bare monoclinic HfO2(-111), O atom (bonded to C, and to Hf of the surface; O-C 1.17 Å, O-surface Hf 2.45 Å; one of 2 alike) of intact adsorbed dicobalt hexacarbonyl tert-butylacetylene, coverage 0.76 per nm²
functional: HSE06 ΔSCF on r²SCAN+rVV10 geometries
remark: not checked against measurements; at best metastable, as a reacted form is lower; less sure, as electrons probably drifted into a level that the hole pulls down
core-level O 1s binding-energy shift (relative to O bonded to C in gaseous CCTBA): -1.11 eV